| crystal | case | method | calculated band gap [eV] |
|---|---|---|---|
| Sc₃Ir₂In₃ | film with its surfaces parallel to the (101̄0) planes, approximately 13 Å thick, indexed in the ordered unit cell, with Mg on the outermost Sc sites | hybrid DFT (HSE06) | 0.00 |